1. Ru (ruthenium) (P63/mmc, #194), cleavage fracture on a (0001) plane decorated with Cu_Ru substitutional defects, 7.9 Cu atoms/nm² (1 per 2 primitive surface cells), charge-neutral supercell, cleaved between atomic layers 2.13 Å apart: PBEsol on rescaled r2SCAN geometries (remark: the same calculation in r2SCAN missed its lab check; may be of another magnetic state) change in relaxed cleavage energy per copper atom (energy of segregation from the crystal to the cleaved surface, negative means embrittlement) -0.81 eV, relative change in relaxed W_sep vs. the pure crystal -16.8 %
2. TiN (titanium nitride) (Fm-3m, #225), cleavage fracture on a (100) plane decorated with Cu_Ti substitutional defects, Cu coverage 2.79 nm⁻², i.e. 1 per 4 surface primitive cells, neutral supercell, 2.12 Å interplanar spacing at the cut, both fracture faces terminated by Ti and N: PBEsol on rescaled r2SCAN geometries (remark: not checked against measurements) change in relaxed cleavage energy per copper atom (energy of segregation from the crystal to the cleaved surface, negative means embrittlement) -0.49 eV, relative change in relaxed W_sep vs. the pure crystal -7.5 %, ideal work of separation to form two relaxed surfaces 2.76 J m⁻²